DFT results

Formula	Space group	Case	Functional	Remark	Result
the reaction CCF3* → CCF2* + F* on Ir(100)	-	-	harmonic transition-state theory on optB88-vdW//rev-vdW-DF2	the same calculation in rev-vdW-DF2 missed its lab check on barriers	log10 of the forward rate constant in s⁻¹ (200 °C) 2.5; log10 of the forward rate constant in s⁻¹ (300 °C) 4.3; log10 of the forward rate constant in s⁻¹ (400 °C) 5.6; log10 of the backward rate constant in s⁻¹ (300 °C, per site at unit coverages) 6.3
monoclinic HfO2	P21/c	Ta on Hf's site next to Y on Hf's site, in its lowest form at each charge	r2SCAN	the supercell may bias an open shell's anisotropy; not checked against measurements	lowest principal value of the elastic dipole (positive if it expands the crystal) (charge -1, Fermi level at the valence band top) 4.8 eV; middle principal value of the elastic dipole (positive if it expands the crystal) (charge -1, Fermi level at the valence band top) 6.1 eV; highest principal value of the elastic dipole (positive if it expands the crystal) (charge -1, Fermi level at the valence band top) 10.3 eV
diamond cubic Si	Fd-3m, No. 227	point defect Tc_Si, N↑ − N↓ equivalent to 1 μB at q = 0 and 0 μB at q = -1	HISS	such barriers missed their lab check, and real ones can be far lower	classical capture barrier from the configuration-coordinate curves (electron capture at charge 0) 1.08 eV; Marcus capture barrier (electron capture at charge 0) 1.12 eV; Marcus capture barrier (hole capture at charge -1) 1.78 eV
amorphous InGaZnO4 of low density (4.75 g/cm³)	-	O atom (bonded to 1 In, 1 Ga and 1 Zn; 3.79 Å from the defect) at an O vacancy with one H 4.1 Å away (charge +1; as H on metal; the missing O was bonded to 2 Ga and 1 Zn; the metals nearest to the vacant site are Zn at 2.0 Å, Ga at 2.5 Å, Ga at 3.3 Å, In at 3.6 Å and In at 3.7 Å)	LAK on r²SCAN geometries	such values missed their lab check; a learned potential made the glass; includes a lasting rearrangement of the glass	quadrupole coupling C_Q of ¹⁷O 3.41 MHz